First-principles data

Ta2Hf2Sr2O11 in P-1, No. 2 by DFT-HSE06 => calculated energy band gap 5.1 eV